Simulation summary

HSE run on CoRh3Cu4Al8 in Imm2, (001) plane strained biaxially by -0.75% finished: DOS near E_F (about ±0.4 eV) = 0.076 states/eV per atom
GGA-PBEsol run on Ir5NiSe8 in F-43m, cell parameters taken from Co5NiSe8 finished: DOS near E_F (about ±0.4 eV) = 0.363 states/eV per atom
GGA-PBEsol run on Zr6TiV3Ag2 in I4mm (remark: doubtful) finished: DOS near E_F (about ±0.4 eV) = 1.250 states/eV per atom, spin polarization near E_F = -2.29 %, largest single-site spin moment (m_max) = 1.359 μB
GGA-PBEsol run on Te3MoO12 in Pmmm finished: DOS near E_F (about ±0.4 eV) = 0.295 states/eV per atom
MGGAC run on H2VO3 in C2/c, non-spin-polarized finished: DOS near E_F (about ±0.4 eV) = 0.296 states/eV per atom
DFT-LDA run on Nb2MoWSe8 in Pm finished: DOS near E_F (about ±0.4 eV) = 0.410 states/eV per atom
GGA-PBEsol run on Hf2NbCo9 in R-3m finished: DOS near E_F (about ±0.4 eV) = 1.394 states/eV per atom
MS-B86bl run on Nb7Co6 in R-3m, uniaxial strain ε = +2% along [1-100] finished: DOS near E_F (about ±0.4 eV) = 1.007 states/eV per atom